IrMnCr₂N in Pmm2, No. 25 by r2SCAN -> magnetization M 0.00 Bohr magnetons per atom
AlCa₃O in Pm3̄m, No. 221 by r2SCAN -> magnetization M 0.10 Bohr magnetons per atom
U₃RhRb₂O₁₂ in R3̄m, No. 166 by r2SCAN -> magnetization M 0.00 Bohr magnetons per atom
Np₃AcRb₄O₁₂ in C2/m, No. 12 by r²SCAN+U -> magnetization M 0.00 Bohr magnetons per atom
MnVP₂ in Pmc2₁, No. 26 by r2SCAN -> magnetization M 0.00 Bohr magnetons per atom
ordered Ba₀.₅Sr₂.₅Mg₂ in P4/mmm, No. 123 by r2SCAN -> magnetization M 0.01 Bohr magnetons per atom
SrEuW4O12 in Pmm2 by r²SCAN+U -> magnetization M 0.33 Bohr magnetons per atom
Ce₃Li₅S₈ in R3̄m, No. 166 by r2SCAN -> magnetization M 0.06 Bohr magnetons per atom
YMg14Co in Pm by r2SCAN -> magnetization M 0.00 Bohr magnetons per atom
Pa₂EuO₆ in P3̄m1, No. 164 by r2SCAN -> magnetization M 0.78 Bohr magnetons per atom
Rh₆CoV₂ in Fmmm, No. 69 by r2SCAN -> magnetization M 0.13 Bohr magnetons per atom
Mo₂NpK₃O₁₀ in P1̄, No. 2 by r²SCAN+U -> magnetization M 0.00 Bohr magnetons per atom
SrCaCrP₂O₈ in P1̄, No. 2 by r²SCAN+U -> magnetization M 0.00 Bohr magnetons per atom
YFe4B in P6/mmm by r2SCAN -> magnetization M 1.40 Bohr magnetons per atom
CoTi₂Ge₂ in C2/m, No. 12 by r2SCAN -> magnetization M 0.00 Bohr magnetons per atom
GaNi₂Y₅ in I4/mcm, No. 140 by r2SCAN -> magnetization M 0.05 Bohr magnetons per atom
V₂NiS₅ in Cmcm, No. 63 by r²SCAN+rVV10 -> magnetization M 0.00 Bohr magnetons per atom
Fe2PtCu in P4/mmm by r2SCAN -> magnetization M 1.62 Bohr magnetons per atom
C₁₂H₁₂MnN₁₀O₂S₂ in P2₁/c, No. 14 by r²SCAN+rVV10 -> magnetization M 0.00 Bohr magnetons per atom
SnBa₈Ge₂ in C2/m, No. 12 by r2SCAN -> magnetization M 0.00 Bohr magnetons per atom
TcAgLiF₆ in P3̄1c, No. 163 by r2SCAN -> magnetization M 0.00 Bohr magnetons per atom
Hf2PtAl3 in P63/mmc by r2SCAN -> magnetization M 0.00 Bohr magnetons per atom
C14H28CuN2O12S2 in P-1 by r²SCAN+rVV10 -> magnetization M 0.02 Bohr magnetons per atom
4H-BaCrO3 in P63/mmc by r²SCAN+U -> magnetization M 0.40 Bohr magnetons per atom